- VWCr2 (Fm-3m): DFT (PBEsol) incompressibility 273 GPa
- ScCo2Pb (Fm-3m): PET-OMat-S (machine-learned potential) incompressibility 132 GPa
- CsRbCu4V2S8 (Pm): PET-OMAD-S+D3(BJ) (machine-learned potential) incompressibility 32 GPa
- KGaSnSeS3 (P1): SevenNet-l3i5 (machine-learned potential) incompressibility 15 GPa
- Nb2TaMo (Pmmm): DFT (PBEsol) incompressibility 213 GPa
- W4Se5STe2 (P1): rVV10 (remark: doubtful: it relaxed to a cell whose proportions differ from the given one's by over 8%) incompressibility 48 GPa
- Ni5Pd3Ag2 (C2): DFT (PBEsol) (remark: doubtful: it relaxed to a cell whose proportions differ from the given one's by over 8%) incompressibility 185 GPa
- HfSn2GeO8 (Cmm2): MACE-MPA-0 (machine-learned potential) incompressibility 187 GPa
- EuVNiAs2 (I-4m2): MACE-MPA-0 (machine-learned potential) (remark: doubtful: it relaxed to a cell whose proportions differ from the given one's by over 8%) incompressibility 65 GPa
- ScBiSe2Cl2 (Cm): MACE-MPA-0+D3(BJ) (machine-learned potential) incompressibility 26 GPa
- ordered Mg0.25Cd0.75As2 (C222): DFT (PBEsol) incompressibility 44 GPa
- Ti2CuPd5 (I4/mmm): DFT (PBEsol) incompressibility 197 GPa